oxygen vacancy (V_O) in amorphous indium gallium zinc oxide with In:Ga:Zn = 2:1:1, 171-atom sample no. 3, Fermi level at the conduction band minimum, against ½O2 / r2SCAN (remark: a learned potential made the glass; not checked against measurements) / E_form,min + E_mig (long-range), charge +2 2.91 eV
oxygen vacancy in amorphous InGaZnO4 (cooling rate 3 K/ps), 168-atom sample no. 7, Fermi level at the conduction band minimum, against ½O2 / HSE06 (remark: a learned potential made the glass; not checked against measurements) / E_form,min + E_mig (long-range), charge +2 4.02 eV
interstitial hydrogen in amorphous gallium zinc oxide (Ga:Zn = 1:1), 162-atom sample no. 3, Fermi level at the conduction band minimum, against ½H2 / HSE06 (relaxed in HSE06) (remark: a learned potential made the glass; the activation energy is too high, to judge by measurements; the highest saddle's energy is only estimated) / E_form,min + E_mig (long-range), charge +1 0.91 eV